Simulation summary

Within r2SCAN+rVV10, the reaction O-AlMeCl* + H → O-AlCl(CH2)* + H2 (hydrogen abstraction by a radical; following O-H* + AlMe2Cl → O-AlMeCl* + CH4; the grafted Al is bonded to one O and one OH of the surface) on α-cristobalite SiO2(101) at a hydroxyl coverage of 4.9 nm⁻² (one OH per silanol Si) (1.63 nm² surface cell) (remark: charges from the smooth valence density) is found to have a Bader charge of the reacting C atom at the transition state of -0.81 e. The reaction BH2* → BH* + H* (decomposition of an adsorbed fragment; the group's H moves to a surface C atom that is bonded to its site) at the two atoms of one dimer (C-BH2 and bare C) on otherwise H-covered diamond(001)-2×1 (1.01 nm² cell) was studied in r2SCAN+rVV10 (remark: the surface rearranged as it relaxed), where its Bader charge of the reacting C atom at the transition state equals -0.19 e, its Bader charge of the reacting B atom at the transition state equals 1.62 e and its Bader charge of the reacting H atom at the transition state equals -0.35 e.